| crystal | space group | case | functional | result |
|---|---|---|---|---|
| monoclinic ZrW₄Ti₃Si₈ | Pm, monoclinic | uniaxially strained by -1.5% along [100] | DFT (PBE) | maximum distance from Si to its first-shell neighbors 2.998 Å; mean ε_trans 0.481 % |
| orthorhombic CePtSi₂ | Cmcm, orthorhombic | -0.5% (100) biaxial strain | DFT (PBE) | maximum distance from Si to its first-shell neighbors 2.439 Å; ε_⊥ (normal to the (100) plane) 0.465 % |
| orthorhombic HfZrSi₄ | Pmma, orthorhombic | +1% (010) biaxial strain | DFT (PBE) | maximum distance from Si to its first-shell neighbors 2.994 Å; ε_⊥ (normal to the (010) plane) -0.690 % |
| GeSi2N4 | Imma | +0.8% biaxial strain in the (001) plane | DFT (PBE) | maximum distance from Si to its first-shell neighbors 1.941 Å; ε_⊥ (normal to the (001) plane) -0.580 % |
| orthorhombic TiNiGeSi | Pmn2₁, orthorhombic | - | DFT (PBE) | maximum distance from Si to its first-shell neighbors 2.658 Å |
| orthorhombic SnGe₂SiO₈ | Immm, orthorhombic | uniaxially strained by +3% along [001] | DFT (PBEsol) | maximum distance from Si to its first-shell neighbors 2.045 Å; mean ε_trans -0.236 % |
| orthorhombic TiSi | Cmmm, orthorhombic | P = 5 GPa | DFT (PBEsol) | maximum distance from Si to its first-shell neighbors 2.757 Å; (V − V_0)/V_0 -3.220 % |
| orthorhombic Sn₃Si₅ | Cmm2, orthorhombic | uniaxially strained by -2% along [100] | DFT (PBEsol) | maximum distance from Si to its first-shell neighbors 2.583 Å; mean ε_trans 0.490 % |
| Ge4Si | C2/m | +1.6% biaxial strain in the (100) plane | DFT (PBE) | maximum distance from Si to its first-shell neighbors 2.472 Å; ε_⊥ (normal to the (100) plane) -0.689 % |
| CoPtSi2 | P21 | +1.5% biaxial strain in the (010) plane | DFT (PBEsol) | maximum distance from Si to its first-shell neighbors 3.122 Å; ε_⊥ (normal to the (010) plane) -1.903 % |
| monoclinic CoPd₃Ge₂Si₂ | Pm, monoclinic | P = 9 GPa | DFT (r2SCAN) | maximum distance from Si to its first-shell neighbors 2.648 Å; (V − V_0)/V_0 -4.859 % |
| monoclinic SnGeSi₂O₈ | Pm, monoclinic | -1.5% (001) biaxial strain | DFT (PBEsol) | maximum distance from Si to its first-shell neighbors 1.835 Å; ε_⊥ (normal to the (001) plane) 1.604 % |
| monoclinic Al₈C₃Si₃ | Cm, monoclinic | +1% (001) biaxial strain | DFT (PBEsol) | maximum distance from Si to its first-shell neighbors 2.923 Å; ε_⊥ (normal to the (001) plane) -0.745 % |
| orthorhombic Si₂GeO₆ | C222, orthorhombic | uniaxially strained by +1% along [100] | DFT (PBEsol) | maximum distance from Si to its first-shell neighbors 1.621 Å; mean ε_trans -0.353 % |
| monoclinic Co₃NiSi₈ | C2/m, monoclinic | +1% (001) biaxial strain | DFT (PBEsol) | maximum distance from Si to its first-shell neighbors 2.340 Å; ε_⊥ (normal to the (001) plane) -0.993 % |
| monoclinic HfTi₃Si₄ | Pm, monoclinic | -1.5% (001) biaxial strain | DFT (PBE) | maximum distance from Si to its first-shell neighbors 2.861 Å; ε_⊥ (normal to the (001) plane) 1.339 % |